Computed values

formula	symmetry	method	result
ZnCoP$_{2}$O$_{7}$	P2$_{1}$/c	r2SCAN+U	n-type DOS effective mass 26 m0; effective density of states for electrons at T = 300 K 3.3e+21 cm^-3; E(next same-spin CB) − E(lowest CB) 0.08 eV; hole effective mass 37 m0; m$_{dh}$* 13 m0; 300 K effective density of valence-band states N$_{V}$ 1.1e+21 cm^-3
YbHCl	P4/nmm	r²SCAN	n-type DOS effective mass 0.62 m0; effective density of states for electrons at T = 300 K 1.2e+19 cm^-3; spacing of the two lowest CBs 0.96 eV; E(VB) − E(VB−1) 0.00 eV
LaPoF	P63/mmc	r²SCAN	n-type DOS effective mass 0.33 m0; effective density of states for electrons at T = 300 K 4.8e+18 cm^-3; spacing of the two lowest CBs 1.05 eV; hole effective mass 0.82 m0; m$_{dh}$* 1.3 m0; 300 K effective density of valence-band states N$_{V}$ 3.7e+19 cm^-3
PaCsOS2	P21/m, monoclinic	r2SCAN+rVV10	n-type DOS effective mass 23 m0; effective density of states for electrons at T = 300 K 2.7e+21 cm^-3; spacing of the two lowest CBs 0.00 eV; hole effective mass 3.2 m0; m$_{dh}$* 3.5 m0; 300 K effective density of valence-band states N$_{V}$ 1.6e+20 cm^-3
C4H16Br3CeO4	P-1	r2SCAN+rVV10	n-type DOS effective mass 21 m0; effective density of states for electrons at T = 300 K 2.4e+21 cm^-3; E(next same-spin CB) − E(lowest CB) 0.00 eV; spin splitting between the conduction band edges 0.88 eV; m$_{dh}$* 21 m0; 300 K effective density of valence-band states N$_{V}$ 2.5e+21 cm^-3
UOSeBr	R3m	r2SCAN+rVV10	n-type DOS effective mass 5.2 m0; effective density of states for electrons at T = 300 K 3e+20 cm^-3; E(next same-spin CB) − E(lowest CB) 0.06 eV; spin splitting between the conduction band edges 0.55 eV; hole effective mass 8.0 m0; m$_{dh}$* 5.3 m0
C$_{15}$H$_{12}$O$_{5}$	P$\bar{1}$	r2SCAN+rVV10	n-type DOS effective mass 4.4 m0; effective density of states for electrons at T = 300 K 2.3e+20 cm^-3; spacing of the two lowest CBs 0.30 eV; hole effective mass 12 m0; m$_{dh}$* 10 m0; 300 K effective density of valence-band states N$_{V}$ 8e+20 cm^-3
manganese scandium fluoride (MnScF$_{7}$)	P2$_{1}$	r2SCAN+U	n-type DOS effective mass 38 m0; effective density of states for electrons at T = 300 K 5.9e+21 cm^-3; E(next same-spin CB) − E(lowest CB) 0.00 eV; hole effective mass 11 m0; m$_{dh}$* 9.4 m0; 300 K effective density of valence-band states N$_{V}$ 7.2e+20 cm^-3
RbNiRhS3	P21/m	r²SCAN	n-type DOS effective mass 9.7 m0; effective density of states for electrons at T = 300 K 7.6e+20 cm^-3; E(next same-spin CB) − E(lowest CB) 0.33 eV; hole effective mass 1.8 m0; m$_{dh}$* 3.4 m0; 300 K effective density of valence-band states N$_{V}$ 1.6e+20 cm^-3
Mg3(PO4)2·22H2O	P-1	r2SCAN+rVV10	n-type DOS effective mass 0.51 m0; effective density of states for electrons at T = 300 K 9.2e+18 cm^-3; spacing of the two lowest CBs 0.50 eV; m$_{dh}$* 23 m0; 300 K effective density of valence-band states N$_{V}$ 2.8e+21 cm^-3; E(VB) − E(VB−1) 0.00 eV
HgSO4·3H2O	Cc	r2SCAN+rVV10	n-type DOS effective mass 0.65 m0; effective density of states for electrons at T = 300 K 1.3e+19 cm^-3; spacing of the two lowest CBs 0.85 eV; hole effective mass 3.6 m0; m$_{dh}$* 3.0 m0; 300 K effective density of valence-band states N$_{V}$ 1.3e+20 cm^-3
barium lanthanum bismuth oxide (Ba$_{2}$LaBiO$_{6}$)	P2$_{1}$/c	r²SCAN	n-type DOS effective mass 0.54 m0; effective density of states for electrons at T = 300 K 9.8e+18 cm^-3; spacing of the two lowest CBs 0.00 eV; hole effective mass 5.0 m0; m$_{dh}$* 11 m0; 300 K effective density of valence-band states N$_{V}$ 8.9e+20 cm^-3
C12H14CdI2N2	C2/c	r2SCAN+rVV10	n-type DOS effective mass 3.8 m0; effective density of states for electrons at T = 300 K 1.8e+20 cm^-3; spacing of the two lowest CBs 0.00 eV; hole effective mass 4.4 m0; m$_{dh}$* 6.1 m0; 300 K effective density of valence-band states N$_{V}$ 3.8e+20 cm^-3
NpTeO$_{6}$	R$\bar{3}$	r²SCAN	n-type DOS effective mass 1.7 m0; effective density of states for electrons at T = 300 K 5.5e+19 cm^-3; E(next same-spin CB) − E(lowest CB) 0.55 eV; m$_{dh}$* 33 m0; 300 K effective density of valence-band states N$_{V}$ 4.7e+21 cm^-3; VB1–VB2 splitting in the spin channel of the VBM 0.16 eV
potassium iron neptunium nitride (KFeNpN$_{3}$)	P$\bar{1}$	r²SCAN	n-type DOS effective mass 3.1 m0; effective density of states for electrons at T = 300 K 1.3e+20 cm^-3; E(next same-spin CB) − E(lowest CB) 0.72 eV; hole effective mass 23 m0; m$_{dh}$* 15 m0; 300 K effective density of valence-band states N$_{V}$ 1.5e+21 cm^-3
strontium silver phosphide (SrAgP)	I4$_{1}$md	r²SCAN	n-type DOS effective mass 3.3 m0; effective density of states for electrons at T = 300 K 1.5e+20 cm^-3; spacing of the two lowest CBs 0.00 eV; hole effective mass 0.52 m0; m$_{dh}$* 1.6 m0; 300 K effective density of valence-band states N$_{V}$ 5.1e+19 cm^-3
sodium rhodium tin oxide (Na$_{2}$Rh$_{2}$SnO$_{6}$)	C2/m	r²SCAN	n-type DOS effective mass 3.9 m0; effective density of states for electrons at T = 300 K 2e+20 cm^-3; spacing of the two lowest CBs 0.42 eV; hole effective mass 6.9 m0; m$_{dh}$* 9.8 m0; 300 K effective density of valence-band states N$_{V}$ 7.7e+20 cm^-3
lithium thallium magnesium fluoride (Li$_{2}$Tl$_{2}$MgF$_{6}$)	R$\bar{3}$m	r²SCAN	n-type DOS effective mass 1.5 m0; effective density of states for electrons at T = 300 K 4.8e+19 cm^-3; spacing of the two lowest CBs 0.89 eV; hole effective mass 2.8 m0; m$_{dh}$* 12 m0; 300 K effective density of valence-band states N$_{V}$ 1e+21 cm^-3
cadmium technetium oxide (CdTcO$_{4}$)	C2/c	r²SCAN	n-type DOS effective mass 9.5 m0; effective density of states for electrons at T = 300 K 7.4e+20 cm^-3; E(next same-spin CB) − E(lowest CB) 0.23 eV; hole effective mass 2.6 m0; m$_{dh}$* 3.4 m0; 300 K effective density of valence-band states N$_{V}$ 1.6e+20 cm^-3
Ag$_{2}$HgSnSe$_{3}$S	Cm	r2SCAN+rVV10	n-type DOS effective mass 0.071 m0; effective density of states for electrons at T = 300 K 4.7e+17 cm^-3; spacing of the two lowest CBs 2.31 eV; hole effective mass 0.76 m0; m$_{dh}$* 1.2 m0; 300 K effective density of valence-band states N$_{V}$ 3.3e+19 cm^-3
C$_{18}$H$_{14}$BrNO	P2$_{1}$	r2SCAN+rVV10	n-type DOS effective mass 5.6 m0; effective density of states for electrons at T = 300 K 3.3e+20 cm^-3; spacing of the two lowest CBs 0.00 eV; hole effective mass 2.0 m0; m$_{dh}$* 5.8 m0; 300 K effective density of valence-band states N$_{V}$ 3.5e+20 cm^-3
double perovskite Ca$_{2}$MgIrO$_{6}$	-	r²SCAN	n-type DOS effective mass 2.4 m0; effective density of states for electrons at T = 300 K 9.4e+19 cm^-3; E(next same-spin CB) − E(lowest CB) 0.27 eV; hole effective mass 2.4 m0; m$_{dh}$* 2.3 m0; 300 K effective density of valence-band states N$_{V}$ 8.8e+19 cm^-3
potassium strontium plutonium oxide (KSr$_{2}$PuO$_{6}$)	P2$_{1}$/c	r²SCAN	n-type DOS effective mass 18 m0; effective density of states for electrons at T = 300 K 1.9e+21 cm^-3; E(next same-spin CB) − E(lowest CB) 0.00 eV; spin splitting between the conduction band edges 0.14 eV; hole effective mass 4.0 m0; m$_{dh}$* 2.1 m0
calcium yttrium neptunium nitride (Ca$_{2}$YNpN$_{4}$)	P2/m	r²SCAN	n-type DOS effective mass 1.0 m0; effective density of states for electrons at T = 300 K 2.6e+19 cm^-3; E(next same-spin CB) − E(lowest CB) 0.16 eV; spin splitting between the conduction band edges 0.23 eV; hole effective mass 2.1 m0; m$_{dh}$* 2.6 m0
AlTaO$_{4}$ (aluminum orthotantalate)	C2/m	r²SCAN	n-type DOS effective mass 2.7 m0; effective density of states for electrons at T = 300 K 1.1e+20 cm^-3; spacing of the two lowest CBs 0.36 eV; hole effective mass 3.7 m0; m$_{dh}$* 5.5 m0; 300 K effective density of valence-band states N$_{V}$ 3.3e+20 cm^-3
C9H12N4O4S	P-1	r2SCAN+rVV10	n-type DOS effective mass 8.3 m0; effective density of states for electrons at T = 300 K 6e+20 cm^-3; spacing of the two lowest CBs 0.09 eV; hole effective mass 11 m0; m$_{dh}$* 12 m0; 300 K effective density of valence-band states N$_{V}$ 1e+21 cm^-3
BaCa$_{2}$SbP	P4mm	r2SCAN+rVV10	n-type DOS effective mass 0.60 m0; effective density of states for electrons at T = 300 K 1.2e+19 cm^-3; spacing of the two lowest CBs 0.16 eV; hole effective mass 1.8 m0; m$_{dh}$* 3.1 m0; 300 K effective density of valence-band states N$_{V}$ 1.4e+20 cm^-3
CsGdP$_{4}$O$_{12}$	P2$_{1}$/c	r²SCAN	n-type DOS effective mass 43 m0; effective density of states for electrons at T = 300 K 7.1e+21 cm^-3; E(next same-spin CB) − E(lowest CB) 0.00 eV; spin splitting between the conduction band edges 1.08 eV; hole effective mass 27 m0; m$_{dh}$* 13 m0
C$_{13}$H$_{14}$N$_{2}$O$_{2}$	P$\bar{1}$	r2SCAN+rVV10	n-type DOS effective mass 5.4 m0; effective density of states for electrons at T = 300 K 3.2e+20 cm^-3; spacing of the two lowest CBs 0.05 eV; hole effective mass 6.4 m0; m$_{dh}$* 4.7 m0; 300 K effective density of valence-band states N$_{V}$ 2.5e+20 cm^-3
Cu$_{3}$MnSe$_{2}$S$_{2}$	Cmm2	r²SCAN	n-type DOS effective mass 6.6 m0; effective density of states for electrons at T = 300 K 4.3e+20 cm^-3; E(next same-spin CB) − E(lowest CB) 0.00 eV; hole effective mass 0.78 m0; m$_{dh}$* 1.3 m0; 300 K effective density of valence-band states N$_{V}$ 3.9e+19 cm^-3
lithium bismuth sulfide (Li$_{3}$BiS$_{3}$)	R$\bar{3}$	r²SCAN	n-type DOS effective mass 4.4 m0; effective density of states for electrons at T = 300 K 2.3e+20 cm^-3; spacing of the two lowest CBs 0.09 eV; hole effective mass 1.3 m0; m$_{dh}$* 1.2 m0; 300 K effective density of valence-band states N$_{V}$ 3.4e+19 cm^-3
PrSbO4	P21/c	r²SCAN	n-type DOS effective mass 0.56 m0; effective density of states for electrons at T = 300 K 1e+19 cm^-3; spacing of the two lowest CBs 1.65 eV; hole effective mass 5.5 m0; m$_{dh}$* 7.8 m0; 300 K effective density of valence-band states N$_{V}$ 5.4e+20 cm^-3